DFT results

Crystal & Symmetry & Theory & Result & experiment \\
\hline
InPS$_{4}$ & C2/m, No. 12 & r2SCAN+rVV10 shifted to the HSE06 gap & RI at 589 nm (close to the ab-plane normal) 2.44; refractive index for 589 nm light polarised parallel to the b-axis 2.64; refractive index n at 8° from [100] (λ = 589 nm) 2.70 & InPS4 (I-4): refractive index = 2.4253 (at 508.6 nm, in the basal plane) \\
RbVO$_{9}$S$_{2}$ & P2$_{1}$2$_{1}$2$_{1}$, No. 19 & r2SCAN with spin–orbit coupling & r2SCAN+SOC band gap 1.96 eV & - \\
Pd$_{6}$HfTe & P4/mmm, No. 123 & r²SCAN & ε$_{2}$^inter(3 eV) 17; ε$_{2}$^inter(5 eV) 9.1 & - \\
AlPbAg$_{2}$F$_{8}$ & P$\bar{1}$, No. 2 & r²SCAN & distance between the nearest aluminum and fluorine atoms 1.81 Å; distance between the nearest silver and fluorine atoms 2.18 Å; distance between the nearest lead and fluorine atoms 2.44 Å & - \\
YPb$_{2}$LiTe$_{4}$ & P2/m, No. 10 & r2SCAN shifted to the HSE06 gap with spin–orbit coupling & refractive index extrapolated to infinite wavelength 3.58; ε$_{∞}$ 12.8; real part of the complex refractive index at 589 nm 4.25; static electronic birefringence 0.130; birefringence at 589 nm 0.510; E$_{onset}$ (direct absorption, α = 1/μm) 1.01 eV & - \\
AuBi$_{3}$O$_{6}$ & P2/m, No. 10 & r²SCAN & elastic stiffness constant C$_{44}$ 20.2 GPa; elastic stiffness constant C$_{55}$ 28.4 GPa; elastic stiffness constant C$_{66}$ 27.4 GPa; elastic stiffness constant C$_{15}$ -3.4 GPa; elastic stiffness constant C$_{25}$ -2.2 GPa; elastic stiffness constant C$_{35}$ -33.8 GPa & - \\
TcCs$_{2}$OF$_{5}$ & I4mm, No. 107 & r²SCAN & theoretical bandgap 0.46 eV & - \\
TlHgAt & P4/nmm, No. 129 & HSE06 & theoretical bandgap 0.67 eV & - \\